orthorhombic EuPtCd (Pnma)
functional: r²SCAN
magnetic moment per atom: 2.3 μB per atom

AgCu2O4 (Pnnm)
functional: PBE
magnetic moment per atom: 0.0 μB per atom

CaCu5-type ThFe$_{5}$
functional: r²SCAN
magnetic moment per atom: 1.9 μB per atom

hexagonal Ba$_{5}$Al$_{5}$Sn (P$\bar{6}$m2)
functional: r²SCAN
magnetic moment per atom: 0.0 μB per atom

VTcBr2Cl4 (Cm)
functional: r²SCAN+U+rVV10
magnetic moment per atom: 0.0 μB per atom

triclinic (H$_{3}$O)Cs$_{2}$(HSO$_{4}$)(SO$_{4}$)·H$_{2}$O (P1)
functional: r²SCAN
magnetic moment per atom: 0.0 μB per atom

trigonal Li$_{2}$BaSr(PO$_{4}$)$_{2}$ (P$\bar{3}$)
functional: r²SCAN
magnetic moment per atom: 0.0 μB per atom

tetragonal Pt$_{3}$Ga (I4/mmm)
functional: r²SCAN
magnetic moment per atom: 0.0 μB per atom

trigonal Na$_{3}$LaBi$_{2}$ (P$\bar{3}$m1)
functional: r²SCAN+rVV10
magnetic moment per atom: 0.0 μB per atom

tetragonal Rb$_{2}$AgFeCl$_{6}$ (I4/m)
functional: r²SCAN+rVV10
magnetic moment per atom: 0.0 μB per atom

hexagonal Mg$_{2}$Zr$_{6}$Pt (P$\bar{6}$2m)
functional: r²SCAN
magnetic moment per atom: 0.0 μB per atom

trigonal Ni$_{8}$O$_{9}$ (P$\bar{3}$1m)
functional: r²SCAN+U
remark: the magnetic order is undecided
magnetic moment per atom: 0.4 μB per atom

cubic magnesium molybdate (MgMoO$_{4}$) (F$\bar{4}$3m)
functional: HSE06
magnetic moment per atom: 0.0 μB per atom

monoclinic Na$_{2}$FeO$_{3}$ (C2)
functional: HSE06
magnetic moment per atom: 0.0 μB per atom

cubic ScVF$_{6}$ (Fm$\bar{3}$m)
functional: r²SCAN+U
remark: the magnetic order is undecided
magnetic moment per atom: 0.0 μB per atom

tetragonal BaSrZnWO$_{6}$ (I$\bar{4}$)
functional: HSE06
magnetic moment per atom: 0.0 μB per atom

monoclinic MgBe$_{5}$N$_{4}$ (P2$_{1}$/m)
functional: PBE
magnetic moment per atom: 0.0 μB per atom

tetragonal KNaVF$_{6}$ (P4/nmm)
functional: r²SCAN
remark: the magnetic order is undecided
magnetic moment per atom: 0.1 μB per atom

CuTe2Cl (P21/c)
functional: r²SCAN+rVV10
magnetic moment per atom: 0.0 μB per atom

orthorhombic KRh(CN)$_{2}$ (Amm2)
functional: PBEsol
magnetic moment per atom: 0.0 μB per atom

tetragonal BaRuP (P4/nmm)
functional: r²SCAN
magnetic moment per atom: 0.0 μB per atom

tetragonal ZnFeCrO$_{4}$ (P$\bar{4}$m2)
functional: r²SCAN
magnetic moment per atom: 0.0 μB per atom

NiPt3Si2 (P-62m)
functional: r²SCAN
magnetic moment per atom: 0.0 μB per atom

rhombohedral Cu$_{3}$TeSe$_{3}$Cl (R3m)
functional: r²SCAN+rVV10
magnetic moment per atom: 0.0 μB per atom

Cd2CoWO6 (P21/c, monoclinic)
functional: r²SCAN+U
magnetic moment per atom: 0.0 μB per atom

SrPdSn (Pnma)
functional: PBE
magnetic moment per atom: 0.0 μB per atom

CoScF6 (P21/c)
functional: r²SCAN+U
magnetic moment per atom: 0.0 μB per atom

trigonal TlBe$_{2}$F$_{5}$ (P31m)
functional: r²SCAN+rVV10
magnetic moment per atom: 0.0 μB per atom

orthorhombic TaNbOs (Cmmm)
functional: r²SCAN
magnetic moment per atom: 0.0 μB per atom

trigonal SrZnAsH (P3m1)
functional: r²SCAN
magnetic moment per atom: 0.0 μB per atom

triclinic (PHF$_{2}$)(HPOF$_{2}$) (P$\bar{1}$)
functional: r²SCAN+rVV10
magnetic moment per atom: 0.0 μB per atom

hexagonal KPt$_{6}$PbB$_{2}$ (P6/mmm)
functional: r²SCAN
magnetic moment per atom: 0.0 μB per atom